When Ta<sub>i</sub> in monoclinic HfO<sub>2</sub> (net spin moment: 1 μB for charge +2, 0 μB for charge +1) is calculated with DFT-HSE06 (remark: such values missed their lab check), the E<sub>rel</sub> (q = +2, from the q = +1 geometry) is 0.77 eV, the electron–phonon coupling strength (Huang–Rhys factor) in charge state +2, from the geometry of charge state +1 is 22, the effective phonon frequency ħΩ for charge state +2 in the +2/+1 configuration coordinate diagram is 26 meV, the E<sub>rel</sub> (q = +1, from the q = +2 geometry) is 0.73 eV, the electron–phonon coupling strength (Huang–Rhys factor) in charge state +1, from the geometry of charge state +2 is 21 and the effective phonon frequency ħΩ for charge state +1 in the +2/+1 configuration coordinate diagram is 25 meV.